First-principles data

Compound; Functional; Result
substitutional Ga on Si site 1 (3 Ti, 2 Ge and 1 Si neighbors) in plane 1 of the amorphous Ti0.62(Si,Ge)0.38/Si0.5Ge0.5 interface (sample 3); HSE06+SOC; "segregation energy from the bulk -0.88 eV; shift of the electron barrier -0.063 eV"
substitutional P on Si site 1 (4 Ti and 1 Si neighbors) in the film of the amorphous Ti0.50Si0.50/Si contact (sample 1); HSE06+SOC; "segregation energy from the bulk -1.26 eV; shift of the electron barrier 0.049 eV"
P for Si in plane 1 (site 1, with 2 Ti, 1 Ge and 3 Si as neighbours) at a contact of amorphous Ti0.50(Si,Ge)0.50 on Si0.5Ge0.5, sample 4; r2SCAN (our DFT code, unrelaxed, k points: 4); "segregation energy from the bulk -0.67 eV; shift of the electron barrier -0.099 eV"
interstitial Al in the amorphous film of an a-Ti0.50Si0.50/Si contact (site 1, 2 Ti and 6 Si neighbors, wide sample 3); HSE06 (VASP, unrelaxed, k points: 2); "segregation energy from the bulk 0.45 eV; shift of the electron barrier 0.004 eV"
tin replacing silicon at site 1 (surrounded by 1 Ge and 3 Si) in atomic layer 3 of sample 3 of an amorphous Ti0.33(Si,Ge)0.67 contact on Si0.5Ge0.5; HSE06+SOC; "segregation energy from the bulk 0.3 eV; shift of the electron barrier -0.054 eV"
sulfur dopant replacing silicon at site 1 of atomic plane 2 (coordinated by 4 Si) at the interface between silicon and amorphous Ti0.50Si0.50, sample 14; r2SCAN (our DFT code, on VASP's structure, k points: 4); "segregation energy from the bulk -2.07 eV; shift of the electron barrier -0.09 eV"
substitutional Sb on Ge site 3 of plane 4, with 1 Ge and 3 Si nearest neighbors, in sample 6 of an amorphous Ti0.50(Si,Ge)0.50 contact to Si0.5Ge0.5; r2SCAN (VASP, relaxed, k points: 4, spin orbit: False); "segregation energy from the bulk -0.52 eV; shift of the electron barrier -0.596 eV; volume added by the dopant 7.66 Å³"
Sb-for-Si substitution in layer 1 of a-Co0.50Si0.50/Si interface sample 2 (site 3, NN: 4 Co + 2 Si); r2SCAN (our DFT code, unrelaxed, k points: 2, spin: False, spin orbit: False); "segregation energy from the bulk -1.01 eV; shift of the electron barrier -0.140 eV"
Sb for Si in the film (site 1, with 2 Ti and 4 Si as neighbours) at a contact of amorphous Ti0.50Si0.50 on Si, sample 6; HSE06+SOC; "segregation energy from the bulk -0.7 eV; shift of the electron barrier -0.241 eV"
B for Si in plane 5 (site 1, with 4 Si as neighbours) at a contact of amorphous Ti0.50Si0.50 on Si, sample 5; HSE06+SOC; "segregation energy from the bulk -0.83 eV; shift of the electron barrier 0.980 eV"
Sn-for-Si substitution in layer 1 of a-Ti0.50Si0.50/Si interface sample 10 (site 2, NN: 2 Ti + 2 Si); r2SCAN (our DFT code, on VASP's structure, force limit: 0.01, spin orbit: False); "segregation energy from the bulk -0.75 eV; shift of the electron barrier 0.000 eV"
B for Si in the film (site 2, with 2 Ti, 3 Ge and 2 Si as neighbours) at a contact of amorphous Ti0.50(Si,Ge)0.50 on Si0.5Ge0.5, sample 1; HSE06+SOC; "segregation energy from the bulk -0.76 eV; shift of the electron barrier 0.168 eV"